First-principles data

Calculations on Li3CuFe2O6 [C2/m] with DFT (r2SCAN) yield a shear modulus μ of 77 GPa and a Young's modulus of elasticity of 193 GPa. Calculations on a neutral V_Bi center in BaPdBi intermetallic [P-6m2, hexagonal] (Bi-rich) with DFT (r2SCAN) yield an E_f of 2.32 eV. With G₀W₀@r2SCAN, we obtain for hexagonal InGaO3 a computed electronic energy gap E_g in the G0W0 approximation of 3.69 eV. Experimentally, InGaO3 (β-Ga2O3 type, C2/m) has a band gap of 3.3 eV (approximate). Calculations on Mg2Zn intermetallic [Cmcm, orthorhombic] with DFT (r2SCAN) yield a volume per atom of 19.1 A^3/atom.